conversion of adsorbed HCHO to adsorbed CH2 plus adsorbed oxygen on Ru(0001) covered beforehand by 0.6 p-cymene per nm², 1.59 nm² cell, cymene: p-cymene / rev-vdW-DF2 / dTS(C-O), breaking bond 1.97 Å / imaginary frequency of the transition state (magnitude, rigid slab) 480 1/cm / net adsorbate charge at the transition state from Bader analysis -0.89 e / ZPE correction to the forward barrier -0.08 eV